Calculated properties

crystal  symmetry  method  remark  hole effective mass (harmonic mean over directions) [mₑ]
BaPbZrHfO<sub>6</sub>  Pmmm, no. 47  LDA  doubtful  1.631